r2SCAN predicts that LiNa<sub>3</sub>TeO<sub>5</sub> (space group P-1) has a density of 4.03 g/cm³, an energy above competing phases of -5 meV/atom and a cohesive energy of 3.88 eV/atom.
r2SCAN gives CdMgSe<sub>2</sub> (space group P-4m2) a volume of 27.4 Å³/atom.
Meep, on r2SCAN gives Sc3ZrN3 (space group I-43m) a wire-grid extinction ratio at 248 nm of 23.0 dB and a wire-grid transmittance at 248 nm of 48 %.
r2SCAN+rVV10 gives ZnCd<sub>2</sub>Hg<sub>2</sub>Te<sub>5</sub> (118) (space group I-4m2) a surface energy of 0.37 J/m2.
Boltzmann equation in r2SCAN gives diamond-cubic Ge (space group Fd-3m) a ratio of the best direction's lattice thermal conductivity to the worst's at 300 K by the Boltzmann equation in r2SCAN of 1.00, a lattice thermal conductivity in its worst direction at 300 K by the Boltzmann equation in r2SCAN of 62.39 W/(m K), a mean width of the phonons, as a share of their frequency, in r2SCAN at 300 K of 0.4 % and a mean lattice thermal conductivity at 300 K by the Boltzmann equation in r2SCAN of 62.39 W/(m K). In experiments on it, the thermal conductivity is 60 W/(m K) (bulk).
derived from AMSET without the carriers' screening of phonons (r2SCAN's bands fitted to HSE06's, with spin-orbit coupling), and from the phonons' Boltzmann equation (r2SCAN) predicts that Al<sub>2</sub>Cu<sub>2</sub>TeSe<sub>3</sub> (space group C2) has a peak figure of merit with holes at 600 K for the lattice scaled from 300 K of 0.279.
r2SCAN predicts that cesium silver indium chloride double perovskite (space group Fm-3m) has a net magnetic moment of 0.00 μB/atom.
r2SCAN predicts that Zr<sub>3</sub>YN<sub>4</sub> (space group Pm-3m) has a net magnetic moment of 0.00 μB/atom.
Boltzmann equation in r2SCAN predicts that In<sub>5</sub>LiS<sub>8</sub> (space group F-43m) has a share of the lattice thermal conductivity that is tunnelling between modes at 300 K by the Boltzmann equation in r2SCAN of 7.29 %, a ratio of the best direction's lattice thermal conductivity to the worst's at 300 K by the Boltzmann equation in r2SCAN of 1.00, a lattice thermal conductivity in its worst direction at 300 K by the Boltzmann equation in r2SCAN of 3.90 W/(m K), a mean width of the phonons, as a share of their frequency, at 300 K by the Boltzmann equation in r2SCAN of 2.63 % and a mean lattice thermal conductivity in r2SCAN at 300 K of 3.9 W/(m K).
r2SCAN predicts that Bi<sub>2</sub>Ba<sub>2</sub>O<sub>5</sub> (space group P2<sub>1</sub>/c) has a lattice thermal conductivity along a at 300 K by the Boltzmann equation in r2SCAN of 1.36 W/(m K), a lattice thermal conductivity along b at 300 K by the Boltzmann equation in r2SCAN of 1.25 W/(m K), a lattice thermal conductivity along c at 300 K by the Boltzmann equation in r2SCAN of 1.35 W/(m K), a free path beyond which half of the heat is carried at 300 K by the Boltzmann equation in r2SCAN of 5.1 nm, a mean lattice thermal conductivity with one isotope of each element at 300 K by the Boltzmann equation in r2SCAN of 1.29 W/(m K) and a share of the heat-carrying phonons' scattering that is by four-phonon collisions at 300 K by the Boltzmann equation in r2SCAN of 14.8 %.
r2SCAN predicts that Sc<sub>3</sub>YO<sub>6</sub> (space group P2<sub>1</sub>/m) has a volume of 11.5 Å³/atom.
r2SCAN+U gives CrHf2O6 (space group P-1) a net magnetic moment of 0.22 μB/atom.